{"compound": "monoclinic Al₃Ga₂P₃As₂", "space_group": "Cm", "method": "PBE+D3(BJ)", "remark": "doubtful: it includes the strain energy of another functional's geometry", "enthalpy of formation [eV/atom]": -0.44}
{"compound": "(100)-oriented monoclinic TaNO surface", "space_group": "C2/m", "system": "6.2 Å film", "method": "PBEsol", "E_vac − E_CBM [eV]": 5.06}
{"compound": "rhombohedral SiGe", "space_group": "R3̄m", "method": "PBE", "unit-cell parameter a [Å]": 3.971, "c-axis lattice parameter [Å]": 19.41, "mass density [g cm⁻³]": 3.785, "mean nearest-neighbour (NN) spacing [Å]": 2.397, "smallest separation between two non-hydrogen atoms [Å]": 2.363}
{"compound": "(100)-oriented monoclinic SrCa₅ surface", "space_group": "C2/m", "system": "9.7 Å film", "method": "r²SCAN", "work function φ [eV]": 2.96}
{"compound": "monoclinic Mo₂SSe₃", "space_group": "P2/m", "system": "freestanding sheet, 3 layers", "method": "PBE+D3(BJ)", "remark": "doubtful", "ionisation energy [eV]": 4.80}
{"compound": "wurtzite ZnS", "measured": "band gap 3.91 eV (2H, 2 K, gap at Gamma)", "method": "HSE06@PBE", "calculated E_g [eV]": 3.48}
{"compound": "HfZrSi2O8", "space_group": "I-4m2", "method": "LDA", "V/N [Å^3/atom]": 10.6}
{"compound": "GeAsSe", "space_group": "Pnna", "system": "sheet, 2 layers", "method": "SevenNet-0+D3(BJ) (machine-learned potential)", "cleavage energy [J/m²]": 0.35}
{"compound": "HfSi2O6", "space_group": "C2", "method": "PBEsol", "V/N [Å^3/atom]": 15.5}
{"compound": "tetragonal LuScO₂Br₂", "space_group": "P4mm", "system": "freestanding sheet, 2 layers", "method": "PBE+D3(BJ)", "remark": "doubtful", "E_vac − E_CBM [eV]": 4.50}
{"compound": "cubic Cd₂Ta₂O₇", "space_group": "Fd3̄m", "system": "Li dopant on a Cd site, 1 in 8", "method": "PBEsol", "substitution energy [eV]": 0.47}
{"compound": "(110)-oriented Ge surface", "system": "6.0 Å film, hydrogen-capped", "method": "PBEsol", "E_vac − E_CBM [eV]": 3.43}
{"compound": "orthorhombic WMoSe₄", "space_group": "Pmma", "system": "freestanding sheet, 1 layer", "method": "r²SCAN+rVV10", "m_h* (harmonic average over directions) [m_e]": 0.506}
{"compound": "(112̄0)-oriented CuPt-type Ga₂AsSb surface", "system": "8.5 Å film", "method": "PBE+D3", "remark": "doubtful: it includes the strain energy of another functional's geometry", "surface energy σ [J/m²]": 0.61}
{"compound": "cubic YB₆", "space_group": "Pm3̄m", "system": "Zr dopant on an Y site, 1 in 4", "method": "r²SCAN", "density of states N(E) averaged over approximately E_F ± 0.4 eV [states/eV per atom]": 0.120}
{"compound": "Sn5Si3", "space_group": "P-43m", "method": "PET-OMAD-S (machine-learned potential)", "V/N [Å^3/atom]": 28.8}
{"compound": "Hf2SSe2Te", "space_group": "P3m1", "system": "Br substituting for S, under +1.2% of biaxial strain in the (0001) plane (on the ordered crystal's own axes), 1 in 4", "method": "rSCAN", "density of states N(E) averaged over approximately E_F ± 0.4 eV [states/eV per atom]": 0.233}
{"compound": "tetragonal TiZrO₄", "space_group": "I4₁/a", "measured": "TiZrO4 (Pbcn): formation enthalpy -2024.1 kJ/mol (298 K)", "method": "WC", "enthalpy of formation [eV/atom]": -3.40}
{"compound": "chalcopyrite MgSnAs2", "space_group": "I-42d", "system": "(110) surface, 4.3 Å film", "method": "MACE-MPA-0 (machine-learned potential)", "surface energy σ [J/m²]": 0.47}
{"compound": "γ-InSe", "system": "Cd dopant on an In site (site 1 of 2), 1 in 14", "method": "vdW-DF2", "remark": "doubtful: it includes the strain energy of another functional's geometry", "substitution energy [eV]": 0.34}
{"compound": "rhombohedral In₃Al₄P₃As₄", "space_group": "R3m", "system": "Ge dopant on a P site (site 3 of 3), 1 in 12", "method": "SevenNet-l3i5+D3(BJ) (machine-learned potential)", "substitution energy [eV]": 1.12}
{"compound": "Pt2GeSi", "space_group": "Pmma", "system": "(100) surface, 4.9 Å film", "method": "PBEsol", "density of states N(E) averaged over approximately E_F ± 0.2 eV [states/eV per atom]": 0.173}
{"compound": "trigonal AuCuSn₂", "space_group": "P3̄m1", "method": "PET-OMAD-S (machine-learned potential)", "enthalpy of formation [eV/atom]": -0.15}
{"compound": "RbKS3", "space_group": "Cmc21", "system": "(100) surface, 7.4 Å film", "method": "r²SCAN", "mean nearest-neighbour (NN) spacing [Å]": 2.512, "film thickness measured between the outermost atomic centers [Å]": 6.811, "shortest interatomic distance d_min [Å]": 2.058}
{"compound": "tetragonal HfTiSiGeO₈", "space_group": "I4̄m2", "method": "PBE+U", "m_h* (harmonic average over directions) [m_e]": 2.103}
{"compound": "orthorhombic In₂Al₂As₃P", "space_group": "Fmm2", "system": "neutral P monovacancy, 40-atom cell", "method": "PBE", "calculated maximum gap around the Fermi energy [eV]": 0.969, "calculated ε(lowest unoccupied) − ε(highest occupied) [eV]": 0.000}
{"compound": "monoclinic Cd₂AsP₃", "space_group": "C2", "system": "neutral Cu in an interstitial position, 24-atom cell", "method": "vdW-DF-C09", "calculated maximum gap around the Fermi energy [eV]": 0.368, "calculated ε(lowest unoccupied) − ε(highest occupied) [eV]": 0.000}
{"compound": "(010)-oriented orthorhombic Zn₅S₃SeTe surface", "space_group": "Imm2", "system": "3.9 Å film", "method": "HSEsol", "calculated smallest valence-to-conduction band gap at the same k-point [eV]": 2.777}
{"compound": "(112̄0)-oriented rhombohedral CdSnSb₂ surface", "space_group": "R3m", "system": "4.6 Å film", "method": "r²SCAN", "remark": "doubtful: it includes the strain energy of another functional's geometry", "surface energy σ [J/m²]": 0.33}
{"compound": "(111)-oriented CaF2-type NiSi₂ surface", "system": "15.6 Å film", "method": "PBE", "remark": "doubtful: it includes the strain energy of another functional's geometry", "surface energy σ [J/m²]": 1.00}
{"compound": "(001)-oriented CrB-type NiB surface", "system": "8.9 Å film", "method": "PET-OMat-S (machine-learned potential)", "surface energy σ [J/m²]": 2.41}
{"compound": "SnBiSbTe4", "space_group": "C2/m", "system": "sheet, 2 layers", "method": "HSE06@PBE", "calculated smallest valence-to-conduction band gap at the same k-point [eV]": 0.721}